First-principles data

| formula | theory | remark | result |
|---|---|---|---|
| pseudomorphic Mo on Zn(0001) | PBEsol | the same calculation in r2SCAN+rVV10 missed its lab check on wetting | energy cost per film atom of growing monolayer 1 from strain-free bulk metal (negative when wetting is favoured) 1.37 eV; layer 2 addition energy per atom, relative to the equilibrium bulk metal 0.55 eV; layer 3 addition energy per atom, relative to the equilibrium bulk metal 0.59 eV; first-monolayer wetting energy per unit area relative to the bulk metal (negative = wetting) 3.75 J/m^2; average energy per atom to desorb the whole first monolayer as free atoms 5.75 eV; E$_{buried}$ − E$_{overlayer}$ per film atom, for the first monolayer under the top substrate layer -0.55 eV |
| pseudomorphic Fe film on Pt(110) | RPBE | the same calculation in r2SCAN+rVV10 missed its lab check on wetting | energy cost per film atom of growing monolayer 1 from strain-free bulk metal (negative when wetting is favoured) -0.49 eV; layer 2 addition energy per atom, relative to the equilibrium bulk metal 0.62 eV; layer 3 addition energy per atom, relative to the equilibrium bulk metal -0.08 eV; first-monolayer wetting energy per unit area relative to the bulk metal (negative = wetting) -0.70 J/m^2; average energy per atom to desorb the whole first monolayer as free atoms 4.76 eV; E$_{buried}$ − E$_{overlayer}$ per film atom, for the first monolayer under the top substrate layer -0.10 eV |
| pseudomorphic Ni film on Pd(110) | RPBE | the same calculation in r2SCAN+rVV10 missed its lab check on wetting; the program warned about an electronic state; the slab's magnetism may be an artefact | energy cost per film atom of growing monolayer 1 from strain-free bulk metal (negative when wetting is favoured) 0.20 eV; first-monolayer wetting energy per unit area relative to the bulk metal (negative = wetting) 0.29 J/m^2; average energy per atom to desorb the whole first monolayer as free atoms 3.93 eV |
| osmium film strained to the in-plane lattice constant of bare TiN(100) | rev-vdW-DF2 | the same calculation in r2SCAN+rVV10 missed its lab check on wetting | energy cost per film atom of growing monolayer 1 from strain-free bulk metal (negative when wetting is favoured) 2.26 eV; layer 2 addition energy per atom, relative to the equilibrium bulk metal -0.09 eV; layer 3 addition energy per atom, relative to the equilibrium bulk metal 0.80 eV; first-monolayer wetting energy per unit area relative to the bulk metal (negative = wetting) 4.05 J/m^2; average energy per atom to desorb the whole first monolayer as free atoms 6.46 eV |
| pseudomorphic Ti on clean Ta-terminated θ-TaN(0001) | RPBE | the same calculation in r2SCAN+rVV10 missed its lab check on wetting | energy cost per film atom of growing monolayer 1 from strain-free bulk metal (negative when wetting is favoured) -0.32 eV; layer 2 addition energy per atom, relative to the equilibrium bulk metal 0.02 eV; layer 3 addition energy per atom, relative to the equilibrium bulk metal 0.05 eV; first-monolayer wetting energy per unit area relative to the bulk metal (negative = wetting) -0.68 J/m^2; average energy per atom to desorb the whole first monolayer as free atoms 5.13 eV |
| pseudomorphic Ni on Ir(110) | RPBE | the same calculation in r2SCAN+rVV10 missed its lab check on wetting | energy cost per film atom of growing monolayer 1 from strain-free bulk metal (negative when wetting is favoured) -0.39 eV; layer 2 addition energy per atom, relative to the equilibrium bulk metal 0.14 eV; first-monolayer wetting energy per unit area relative to the bulk metal (negative = wetting) -0.58 J/m^2; average energy per atom to desorb the whole first monolayer as free atoms 4.52 eV; E$_{buried}$ − E$_{overlayer}$ per film atom, for the first monolayer under the top substrate layer 0.59 eV |
| aluminum film strained to the in-plane lattice constant of bare MgO(100) | rev-vdW-DF2 | the same calculation in r2SCAN+rVV10 missed its lab check on wetting | energy cost per film atom of growing monolayer 1 from strain-free bulk metal (negative when wetting is favoured) 0.78 eV; layer 2 addition energy per atom, relative to the equilibrium bulk metal 0.12 eV; first-monolayer wetting energy per unit area relative to the bulk metal (negative = wetting) 1.43 J/m^2; average energy per atom to desorb the whole first monolayer as free atoms 2.56 eV |
| pseudomorphic V film on Ti(0001) | PBEsol | the same calculation in r2SCAN+rVV10 missed its lab check on wetting; the slab's magnetism may be an artefact; a layer relaxed to another structure in this method | energy cost per film atom of growing monolayer 1 from strain-free bulk metal (negative when wetting is favoured) 0.60 eV; layer 2 addition energy per atom, relative to the equilibrium bulk metal -0.10 eV; layer 3 addition energy per atom, relative to the equilibrium bulk metal 0.32 eV; first-monolayer wetting energy per unit area relative to the bulk metal (negative = wetting) 1.32 J/m^2; E$_{buried}$ − E$_{overlayer}$ per film atom, for the first monolayer under the top substrate layer -0.31 eV |